Crystal  Space group  Theory  Result  measured
monoclinic Fe2Ti3Hf2  C2/m  DFT-r2SCAN  mean Bader basin volume (Hf) 18.7 Å³; mean Bader basin volume (Ti) 12.7 Å³; mean Bader basin volume (Fe) 20.5 Å³  -
hexagonal VSnSe2  P-6m2  DFT-r2SCAN  bulk modulus 53 GPa  -
rhombohedral Eu2PI  R-3m  r²SCAN+rVV10  field gradient Vzz (I) 2.39 ×10²¹ V/m²; field gradient's asymmetry (I) 0.00; quadrupole coupling size (I) 39.8 MHz; highest NQR line (I) 11.9 MHz  -
cubic ordered Ga0.875Al0.125As  F-43m  DFT-r2SCAN  electron density of states mass 0.065 m_e; effective density of conduction states at 300 K 4.1e+17 per cm³; distance to the next conduction band 0.23 eV; hole mass 0.38 m_e; hole density of states mass 1.3 m_e; effective density of valence states at 300 K 3.9e+19 per cm³  -
orthorhombic ZnC4N6  Pnma  r²SCAN+rVV10 shifted to the HSE06 gap  refractive index at long wavelengths 1.74; electronic permittivity 3.02; refractive index at 589 nm 1.77; birefringence at long wavelengths 0.346; birefringence at 589 nm 0.375; Abbe number 31  Zn(N(CN)2)2 (phase not stated): refractive index 1.698 (single crystal, at 589 nm, middle principal value)
orthorhombic Zn6HfMg  Amm2  DFT-r2SCAN  states at the Fermi level per eV per atom of its element (Hf 5d) 1.11; states at the Fermi level per eV per atom of its element (Zn 3d) 0.009  -
monoclinic GaOF  P2_1/c  r²SCAN shifted to the HSE06 gap  refractive index at long wavelengths 1.64; electronic permittivity 2.69; refractive index at 589 nm 1.66; birefringence at long wavelengths 0.041; birefringence at 589 nm 0.042; Abbe number 54  -
monoclinic PaAcCa2P4  P2/m  r²SCAN+rVV10  energy above hull 69 meV/atom; cohesive energy 5.14 eV/atom; density 5.32 g/cm³; formation energy with spin-orbit coupling -1.481 eV/atom  -